DD-r2SCAN gives Si on N's site in β-Si3N4 (P63/m) (on the N site with 3 Si neighbours at a mean 1.73 Å, net spin 0 μB at charge +1 and 1 μB at charge 0) (remark: one charge is never the lowest (negative U)) a mass-weighted displacement ΔQ between charge states +1 and 0 of 3.52 amu^½ Å and a maximum ionic displacement between the +1 and 0 charge states of 0.57 Å.
HISS gives Os_Hf in monoclinic hafnium oxide (P21/c) (net spin moment: 1 μB for charge -1, 0 μB for charge -2) a mass-weighted displacement ΔQ between charge states -1 and -2 of 3.12 amu^½ Å and a maximum ionic displacement between the -1 and -2 charge states of 0.17 Å.
r²SCAN gives the H_i-P_Si complex in 4H-silicon carbide (at the h site of Si, total magnetic moment 0 μ_B for q = +2 and 1 μ_B for q = +1, metastable configuration for q = +2) (remark: one charge is never the lowest (negative U); the pair isn't bound at some charges) a mass-weighted displacement ΔQ between charge states +2 and +1 of 4.06 amu^½ Å and a maximum ionic displacement between the +2 and +1 charge states of 1.35 Å.
HSE06 gives K_i in α-quartz silica (total spin moment of 1 μB in the 0 charge state and 0 μB in the -1 charge state, with a metastable structure in the -1 charge state) (remark: one charge is never the lowest (negative U)) a mass-weighted displacement ΔQ between charge states 0 and -1 of 3.04 amu^½ Å and a maximum ionic displacement between the 0 and -1 charge states of 0.36 Å.
HISS predicts that Co_Ga in wurtzite gallium nitride (P63mc) (net spin moment: 4 μB for charge 0, 3 μB for charge -1) has a mass-weighted displacement ΔQ between charge states 0 and -1 of 0.92 amu^½ Å and a maximum ionic displacement between the 0 and -1 charge states of 0.09 Å.
HISS predicts that the H_i-Pd_Si complex in diamond cubic silicon (net spin moment: 0 μB for charge +1, 1 μB for charge 0) has a mass-weighted displacement ΔQ between charge states +1 and 0 of 1.73 amu^½ Å and a maximum ionic displacement between the +1 and 0 charge states of 0.20 Å.